{"formula": "monoclinic PtV₂Te₆", "sg": "C2/m", "xc": "r2SCAN+rVV10", "Pt 5d electron count per atom (filled states)": 9.0, "DOS-weighted average of E − E_F over occupied Pt 5d states [eV]": -3.29, "V 3d electron count per atom (filled states)": 4.0, "DOS-weighted average of E − E_F over occupied V 3d states [eV]": -1.80, "Te 5s electron count per atom (filled states)": 1.9, "DOS-weighted average of E − E_F over occupied Te 5s states [eV]": -11.54}
{"formula": "tetragonal YZr₂Ir₃", "sg": "P4/mmm", "xc": "r2SCAN", "Y 4d electron count per atom (filled states)": 2.1, "DOS-weighted average of E − E_F over occupied Y 4d states [eV]": -2.78, "Zr 4d electron count per atom (filled states)": 2.9, "DOS-weighted average of E − E_F over occupied Zr 4d states [eV]": -3.62, "Ir 5d electron count per atom (filled states)": 8.0, "DOS-weighted average of E − E_F over occupied Ir 5d states [eV]": -3.25}
{"formula": "orthorhombic LaPdGe₂", "sg": "Immm", "xc": "r2SCAN", "Ge 4s electron count per atom (filled states)": 1.4, "DOS-weighted average of E − E_F over occupied Ge 4s states [eV]": -8.56, "Ge 4p electron count per atom (filled states)": 2.7, "DOS-weighted average of E − E_F over occupied Ge 4p states [eV]": -2.87}
{"formula": "La3B2N5", "sg": "P21/c", "xc": "r2SCAN", "N 2p electron count per atom (filled states)": 4.0, "normalized first moment of the occupied N 2p projected density of states about the VBM [eV]": -2.55}
{"formula": "monoclinic Hf₂CoIrAs₂", "sg": "Pm", "xc": "r2SCAN", "As 4s electron count per atom (filled states)": 1.5, "normalized first moment of the occupied As 4s projected density of states about the VBM [eV]": -11.91, "As 4p electron count per atom (filled states)": 3.7, "normalized first moment of the occupied As 4p projected density of states about the VBM [eV]": -4.12}
{"formula": "C16H12F2N2O2", "sg": "P-1", "xc": "r2SCAN+rVV10", "C 2p electron count per atom (filled states)": 2.6, "normalized first moment of the occupied C 2p projected density of states about the VBM [eV]": -5.43, "H 1s electron count per atom (filled states)": 0.6, "normalized first moment of the occupied H 1s projected density of states about the VBM [eV]": -5.96, "O 2p electron count per atom (filled states)": 4.2, "normalized first moment of the occupied O 2p projected density of states about the VBM [eV]": -4.69}
{"formula": "V6W5Mo", "sg": "Immm", "xc": "r2SCAN", "V 3d electron count per atom (filled states)": 3.9, "DOS-weighted average of E − E_F over occupied V 3d states [eV]": -1.60, "W 5d electron count per atom (filled states)": 5.1, "DOS-weighted average of E − E_F over occupied W 5d states [eV]": -2.18, "Mo 4d electron count per atom (filled states)": 5.4, "DOS-weighted average of E − E_F over occupied Mo 4d states [eV]": -2.13}
{"formula": "orthorhombic La₃GaTe₂", "sg": "Fddd", "xc": "r2SCAN+rVV10", "Ga 4p electron count per atom (filled states)": 2.3, "DOS-weighted average of E − E_F over occupied Ga 4p states [eV]": -0.50, "Te 5s electron count per atom (filled states)": 1.6, "DOS-weighted average of E − E_F over occupied Te 5s states [eV]": -11.59, "Te 5p electron count per atom (filled states)": 4.4, "DOS-weighted average of E − E_F over occupied Te 5p states [eV]": -3.31}
{"formula": "monoclinic MnNbTe₅", "sg": "P2₁/m", "xc": "r2SCAN+rVV10", "Te 5p electron count per atom (filled states)": 4.2, "DOS-weighted average of E − E_F over occupied Te 5p states [eV]": -3.26}
{"formula": "TlRu2O8", "sg": "C2/m", "xc": "r2SCAN", "O 2p electron count per atom (filled states)": 4.5, "DOS-weighted average of E − E_F over occupied O 2p states [eV]": -4.41}
{"formula": "orthorhombic Cs₂AgAlSb₂", "sg": "Ibam", "xc": "r2SCAN+rVV10", "Cs 5p electron count per atom (filled states)": 5.9, "normalized first moment of the occupied Cs 5p projected density of states about the VBM [eV]": -9.86, "Ag 4d electron count per atom (filled states)": 9.9, "normalized first moment of the occupied Ag 4d projected density of states about the VBM [eV]": -4.22, "Al 3p electron count per atom (filled states)": 1.9, "Sb 5s electron count per atom (filled states)": 1.6}
{"formula": "KHgP3O9", "sg": "P212121", "xc": "r2SCAN", "O 2p electron count per atom (filled states)": 5.0, "normalized first moment of the occupied O 2p projected density of states about the VBM [eV]": -2.89}
{"formula": "monoclinic Ca₄InGa", "sg": "C2/c", "xc": "r2SCAN", "Ga 4p electron count per atom (filled states)": 3.2, "DOS-weighted average of E − E_F over occupied Ga 4p states [eV]": -1.26}
{"formula": "Bi2Se2Cl7", "sg": "P4/n", "xc": "r2SCAN+rVV10", "Bi 6s electron count per atom (filled states)": 2.0, "normalized first moment of the occupied Bi 6s projected density of states about the VBM [eV]": -8.70, "Bi 6p electron count per atom (filled states)": 1.8, "Se 4p electron count per atom (filled states)": 3.7, "Cl 3p electron count per atom (filled states)": 5.5, "normalized first moment of the occupied Cl 3p projected density of states about the VBM [eV]": -1.35}
{"formula": "LaFeGa4", "sg": "Pmma", "xc": "r2SCAN", "La 5d electron count per atom (filled states)": 2.3, "DOS-weighted average of E − E_F over occupied La 5d states [eV]": -2.56, "La 4f electron count per atom (filled states)": 0.2, "DOS-weighted average of E − E_F over occupied La 4f states [eV]": -1.48, "Fe 3d electron count per atom (filled states)": 6.9, "DOS-weighted average of E − E_F over occupied Fe 3d states [eV]": -2.12}
{"formula": "GeTeBr", "sg": "C2/m", "xc": "r2SCAN+rVV10", "Ge 4s electron count per atom (filled states)": 1.7, "normalized first moment of the occupied Ge 4s projected density of states about the VBM [eV]": -7.51, "Ge 4p electron count per atom (filled states)": 2.2, "Te 5s electron count per atom (filled states)": 1.8, "normalized first moment of the occupied Te 5s projected density of states about the VBM [eV]": -11.38, "Te 5p electron count per atom (filled states)": 3.9}